DFT (PBEsol) gives ordered CsCl0.2I0.8 in #71 (using the Rb5ClI4 cell parameters) (remark: without LO-TO splitting) a highest zone-center phonon frequency of 141 cm⁻¹.